First-principles data

Sc4AgZn [P4/mmm]; PBEsol; density of states within about 0.2 eV of the Fermi level: 1.679 states/eV per atom; shear modulus (Hill average): 33.08 GPa; Young's modulus (Hill average): 85.86 GPa; elastic constant C11: 101.3 GPa; elastic constant C12: 47.68 GPa; elastic constant C13: 61.64 GPa
ScSb (scandium antimonide) [P6_3/mmc], pressurized to 0.5 GPa; N12; density of states within about 0.2 eV of the Fermi level: 0.273 states/eV per atom; mean Fermi velocity: 5.250 10⁵ m/s
In3BP3Sb [P3m1], in the unit cell of Ga3BP3Sb; N12; density of states within about 0.2 eV of the Fermi level: 0.210 states/eV per atom
HfCuGaAl [Pmmm]; SCAN; density of states within about 0.2 eV of the Fermi level: 0.317 states/eV per atom; mean Fermi velocity: 6.764 10⁵ m/s
MoSe2 [P42/mnm]; HSE06; density of states within about 0.2 eV of the Fermi level: 0.461 states/eV per atom
SrTiPt2Ga [I-4m2]; HISS; density of states within about 0.2 eV of the Fermi level: 0.675 states/eV per atom
LaZnAl [P4/nmm]; HSE06; density of states within about 0.2 eV of the Fermi level: 0.678 states/eV per atom
NbVB2 [Amm2]; r2SCAN+SOC; density of states within about 0.2 eV of the Fermi level: 0.278 states/eV per atom; mean Fermi velocity: 4.421 10⁵ m/s; Drude plasma energy (mean over directions): 4.148 eV; resistivity times mean free path, ρλ (mean over directions): 14.60 10⁻¹⁶ Ω m²
W5Mo4 [I4/mmm], (100) in-plane biaxial strain of -3%, no out-of-plane cell relaxation; PBEsol; density of states within about 0.2 eV of the Fermi level: 0.520 states/eV per atom; energy relative to the unstrained cell: 68.31 meV/atom; mean in-plane stress, positive in tension: -25.05 GPa
ZrSi2CGe2 [Imm2], (100) in-plane biaxial strain of +3%, no out-of-plane cell relaxation; r2SCAN; density of states within about 0.2 eV of the Fermi level: 0.266 states/eV per atom; mean in-plane stress, positive in tension: 6.614 GPa
PtAg3 [P6_3/mmc]; LDA; density of states within about 0.2 eV of the Fermi level: 0.292 states/eV per atom
Li3Tl [Fm-3m], pressurized to 3 GPa; SCAN; density of states within about 0.2 eV of the Fermi level: 0.340 states/eV per atom; mean Fermi velocity: 9.413 10⁵ m/s
MgPt2 [P-62m]; r2SCAN; density of states within about 0.2 eV of the Fermi level: 0.429 states/eV per atom; Drude plasma energy (mean over directions): 5.547 eV; Drude plasma energy (in the basal plane): 5.908 eV; Drude plasma energy (along c): 4.744 eV; resistivity times mean free path, ρλ (mean over directions): 10.81 10⁻¹⁶ Ω m²; resistivity times mean free path, ρλ (in the basal plane): 9.692 10⁻¹⁶ Ω m²
PtCuAl6 [P4/mmm]; r2SCAN; density of states within about 0.2 eV of the Fermi level: 0.375 states/eV per atom
CaAu2GaAl [I-4m2]; MS0; density of states within about 0.2 eV of the Fermi level: 0.442 states/eV per atom
Ni3AgN [Pm-3m], (001) in-plane biaxial strain of +3%; r2SCAN; density of states within about 0.2 eV of the Fermi level: 0.703 states/eV per atom; spin polarisation near the Fermi level: -54.49 %; largest spin moment on one atom: 0.454 μB; energy relative to the unstrained cell: 18.38 meV/atom; mean in-plane stress, positive in tension: 8.485 GPa
TiAlO3 [R-3], -0.5% biaxial strain in the (0001) plane; GAM; density of states within about 0.2 eV of the Fermi level: 0.420 states/eV per atom; spin polarisation near the Fermi level: 100 %; largest spin moment on one atom: 0.887 μB
Mg2NiAg [Fm-3m]; PBEsol; density of states within about 0.2 eV of the Fermi level: 0.430 states/eV per atom; mean Fermi velocity: 7.960 10⁵ m/s; shear modulus (Hill average): 31.91 GPa; Young's modulus (Hill average): 84.95 GPa; elastic constant C11: 99.56 GPa; elastic constant C12: 76.00 GPa
TaRe3 [P4/nmm]; HSE06 (remark: doubtful: this method may have relaxed the cell to another structure than the given one); density of states within about 0.2 eV of the Fermi level: 0.497 states/eV per atom
Ta2NbIn [P4/mmm], in the unit cell of Zr2NbIn; OFR2; density of states within about 0.2 eV of the Fermi level: 0.570 states/eV per atom
RuRh3 [I4/mmm]; optPBE-vdW; density of states within about 0.2 eV of the Fermi level: 1.304 states/eV per atom; mean Fermi velocity: 4.602 10⁵ m/s
Ba2Mg3Ge [R-3m]; PBEsol; density of states within about 0.2 eV of the Fermi level: 0.694 states/eV per atom; shear modulus (Hill average): 18.91 GPa; Young's modulus (Hill average): 46.99 GPa; elastic constant C11: 56.57 GPa; elastic constant C12: 20.46 GPa; elastic constant C13: 16.71 GPa
RhIr7 [Fm-3m]; LDA; density of states within about 0.2 eV of the Fermi level: 0.922 states/eV per atom
CdPt5P [P4/mmm], on the lattice of MgPt5P; PBEsol; density of states within about 0.2 eV of the Fermi level: 0.446 states/eV per atom